Calculated properties

compound; space group; case; theory; remark; result
a-InGaZnO (In:Ga:Zn = 5:1:6); -; "O atom (neighbours Ga at 2.02 Å (which has 4 O), Zn at 2.03 Å (4 O), In at 2.14 Å (5 O), In at 2.15 Å (5 O); 2.39 Å from the defect) at an O vacancy (charge 0; the missing O was bonded to 1 In, 1 Ga and 2 Zn; nearest metals Ga at 1.7 Å, In at 1.8 Å, Zn at 1.9 Å, Zn at 2.8 Å and Zn at 2.9 Å)"; DFT (r2SCAN); "such values missed their lab check; a learned potential made the glass"; "¹⁷O C_Q 2.41 MHz; η (EFG) 0.79"
interstitial H in amorphous In-Zn oxide (In:Zn = 1:1); -; 162-atom sample no. 6; DFT (r2SCAN); "a learned potential made the glass; not checked against measurements; the RPA puts such levels lower in energy; the trap may ionise in a larger cell"; thermodynamic (+1/-1) level measured downwards from the conduction band minimum, with the site optimized separately for each charge state -0.80 eV
Au_Ti in a-Ti42C17N41; -; mean over sites; PBEsol on r²SCAN geometries; "not checked against measurements; a learned potential made the glass; some hops differ from the host atom's; some hops don't start from their lowest state; only 2 sites gave a value; sites were chosen for an easy hop of the host's atom"; vacancy-hop activation energy relative to Ti self-diffusion (migration barrier difference minus binding energy) -1.61 eV
gas-phase dissociation In(OEt) → In + OEt; -; -; ωB97M-V//ωB97X-D3(BJ); "not checked against measurements; a structure keeps a stray imaginary mode"; BDE at 0 K 3.33 eV
diamond cubic Si; Fd-3m; interstitial Os, charge +1, spin 1/2, about D2d symmetry, nucleus: Si with 4 Si at 2.35 Å, 5.95 Å from the atom with the most spin, mean of 4 alike; PBEsol on HSE06 geometries; sensitive to the k-mesh; net unpaired spin inside the atomic Voronoi polyhedron 0.009 electrons
gaseous CH3CC; -; -; ωB97M-V//ωB97X-D3(BJ); not checked against measurements; adiabatic electron affinity 2.90 eV
L10 GaTi; -; (100) top surface, current along [010], single crystal with fully diffuse surfaces; r²SCAN + a Boltzmann size-effect model; "not checked against measurements; its bulk resistivity comes from a calculation that missed its lab check"; "square-wire resistivity at 295 K and 5 nm linewidth 21.4 micro-ohm cm; square-wire resistivity at 295 K and 10 nm linewidth 16.7 micro-ohm cm; square-wire resistivity at 295 K and 20 nm linewidth 14.3 micro-ohm cm"
B in the Σ = 5 (210) symmetric tilt boundary of fcc Cu, tilt axis [001]; -; interstitial, 7.0 solute atoms per nm²; LAK + Landauer transport; "the same calculation in r2SCAN missed its lab check on pure metals' clean boundaries; may not be converged"; "increase in resistance-area product over the clean boundary 0.292 fΩ m²; RA 0.437 fΩ m²; electron reflection coefficient R (mean) 33.5 %; specific Landauer conductance (per unit area) 0.7668 ×10¹⁵ S/m²"
a-InGaZnO (In:Ga:Zn = 2:2:1); -; "O atom (bonded to 2 In and 1 Ga; 2.94 Å from the defect) at interstitial H (charge -1; as a hydroxyl; nearest metals In at 2.6 Å, In at 2.8 Å, In at 2.9 Å, Ga at 3.0 Å and In at 3.1 Å)"; HSE06 on r²SCAN geometries; "such values missed their lab check; a learned potential made the glass; the structure isn't a minimum in HSE06; metals trap two of the electrons, and in HSE06 such forms are almost never as stable as charge +1; includes a lasting rearrangement of the glass"; ¹⁷O C_Q 4.84 MHz
CHC(C)O adsorbate on Mo(110); -; -; rev-vdW-DF2; -; "net charge of the adsorbed species by Bader analysis -2.08 e; adsorption-induced work function change at a coverage of one adsorbate per 1.12 nm² -0.02 eV; highest-frequency harmonic mode of the adsorbate 2955 1/cm"
splitting of a free WF(NH2) molecule into neutral W(NH2) and F fragments; -; -; ωB97M-V//ωB97X-D3(BJ); "not checked against measurements; a ground state's spin is unsure"; BDE at 0 K 6.13 eV
an O vacancy near the interface of Al2O3 on GaN(0001); -; 1.1 Å into the amorphous Al2O3 from interface 1, the Ga face, (0001), of GaN against Al2O3, at a site bonded to 2 Al + 1 Ga; hybrid DFT (HSE06); one site in one model; "total spin magnetic moment (q = +1) 1 Bohr magnetons; shortest Ga-Al distance across the vacancy in charge state +1 3.42 Å; largest atomic Hirshfeld spin population, on Ga, charge state +1 0.46 Bohr magnetons"
H-terminated Si(001)-(2×1); -; "reaction SiHCl3(g) + H* → SiHCl2* + HCl(g) (exchange with a surface group; the two bonds swap partners) at a surface Ge atom next to Si, 2.36 nm² cell"; transition-state theory on r²SCAN+rVV10; not checked against measurements; "log10 r (r in s⁻¹ per free site), from the gas phase at 1 Torr and 400 °C -9.5; log10 r (r in s⁻¹ per free site), from the gas phase at 1 Torr and 600 °C -6.7; log10 r (r in s⁻¹ per free site), from the gas phase at 1 Torr and 800 °C -5.0; log10 r (r in s⁻¹ per free site), from the gas phase at 1 Torr and 1000 °C -3.7; lg(k/s⁻¹), adsorbed state → TS, at 400 °C -0.2; lg(k/s⁻¹), adsorbed state → TS, at 600 °C 2.8"
Al2Cu; I4/mcm; one B atom captured by the Cu monovacancy, B next to 2 Cu and 8 Al; r²SCAN+rVV10 on rescaled r²SCAN geometries; not checked against measurements; "interstitial B–vacancy binding energy without zero-point correction (positive = attractive) 0.71 eV; trapping energy of interstitial boron at the vacancy (positive if trapping is favourable, including r2SCAN zero-point energy) 0.76 eV"
AlNi; Pm-3m; Cu dopant on an Al site (Cu_{Al}), rich limits set by the pure elements or spontaneous vacancies, ignoring other compounds; RPBE on r²SCAN geometries; not checked against measurements; "heat of solution of bulk copper at the Ni-rich limit -0.16 eV; heat of solution of bulk copper at the Al-rich limit 0.88 eV"
splitting of a free CCl2 molecule into neutral CCl and Cl fragments; -; -; r²SCAN-D4//ωB97X-D3(BJ); not checked against measurements; BDE at 0 K 3.35 eV